Computed values

| crystal | symmetry | method | result |
|---|---|---|---|
| rhombohedral Ba7Ta2Nb4O21 (barium tantalum niobium oxide) | R-3m | r2SCAN meta-GGA | magnetisation 0.017 T; spin polarisation at Fermi level -26 % |
| orthorhombic MgAu2 intermetallic | Cmcm | r2SCAN meta-GGA | mean Bader basin volume (Mg) 5.7 Å³; mean Bader basin volume (Au) 23.2 Å³ |